| crystal | symmetry | system | theory | remark | result |
|---|---|---|---|---|---|
| one adsorbed indium atom at a step with a triangular microfacet (B type) on the (111) surface of aluminum | - | - | RPBE | the same calculation in r2SCAN+rVV10 missed its lab check on metal adatoms | E_ads at the step foot (vs. free atom, negative = bound) -2.192 eV |
| uncoated rutile-phase TiO2(110) | - | ordered monolayer of the sulfonic acid C10H5F17O3S (R-SO3H → RSO3* + H*, R = 1H,1H,2H,2H-perfluorodecyl, H* on a surface anion), 2.61 × 10¹⁴ molecules/cm², 1 per cell | rev-vdW-DF2 | this kind of calculation missed its lab check; sensitive to the slab's thickness | height of the monolayer's topmost atom above that of the uncoated surface, excluding hydrogen atoms 11.5 Å |
| GaAs | - | substitutional oxygen impurity at the arsenic site, spin-polarized, total moment 1 μB at charge state 0 and 0 μB at charge state -1 | HSE06 + one-dimensional multiphonon theory | one charge is never the lowest (negative U); one vibration describes it poorly; from an extrapolated curve; such values missed their lab check badly, and real capture can be far faster | hole trapping cross-section at 300 K, direct multiphonon mechanism, trap charge -1 before capture 4e-14 cm²; hole trapping cross-section at 150 K, direct multiphonon mechanism, trap charge -1 before capture 1e-13 cm²; hole trapping cross-section at 450 K, direct multiphonon mechanism, trap charge -1 before capture 2.2e-14 cm²; direct multiphonon hole capture coefficient at 300 K for the defect in charge state -1 6.1e-07 cm³/s; activation energy of the hole capture cross section near 300 K for charge state -1 -0.04 eV |
| amorphous 5:1:6 indium-gallium-zinc oxide | - | Zn atom (with a share of the trapped electrons; neighbours O at 1.92, 2.04 and 2.36 Å; nearest metal Zn at 2.43 Å; 1.55 Å from the defect) at an O vacancy with one H 2.4 Å away (charge -1; as H on metal; the missing O was bonded to 1 In and 2 Zn; the metals nearest to the vacant site are Zn at 1.5 Å, Zn at 1.6 Å, In at 2.4 Å, Zn at 2.8 Å and Zn at 2.9 Å) | DFT (r2SCAN) | such values missed their lab check; a learned potential made the glass; it may ionize in a larger cell; metals trap two of the electrons, and in HSE06 such forms are almost never as stable as charge +1 | ⁶⁷Zn quadrupole coupling constant (C_Q) 33.5 MHz; quadrupole asymmetry parameter η 0.68 |
| gaseous Sn(OEt)4 | - | name: tetraethoxotin | binary-encounter-Bethe (BEB) theory on G0W0 levels//ωB97X-D3(BJ) | not checked against measurements | total electron ionization cross section at 100 eV 33.5 Å²; total electron ionization cross section at 200 eV 27.1 Å²; total electron ionization cross section at 500 eV 16.1 Å²; total electron ionization cross section at 1000 eV 9.79 Å² |
| free-standing 1T-HfS2 monolayer with Sc at the Hf site | - | - | r2SCAN+rVV10 | depends on the cell's size; not checked against measurements | formation energy when neutral (from hcp Sc and hcp Hf) 0.70 eV |
| Os | P63/mmc | isolated 0.65 nm thick (0001) slab, slab of 3 atomic layers, ordered Cl adlayer (7.7 atoms/nm²) on the top surface | DFT (r2SCAN) | - | density of states at the Fermi energy per conductor atom 0.613 states/(eV atom) |
| surface reaction SiCl_ads → Cl_ads + Si_ads on the mixed Co–Si termination of CoSi2(110) | - | - | harmonic transition-state theory on RPBE//rev-vdW-DF2 | - | log10 of the forward rate coefficient in s⁻¹ at 200 °C 0.0; log10 of the forward rate coefficient in s⁻¹ at 300 °C 2.2; log10 of the forward rate coefficient in s⁻¹ at 400 °C 3.8; 300 °C reverse rate constant per site at unit coverages, log10(k/s⁻¹) 7.8 |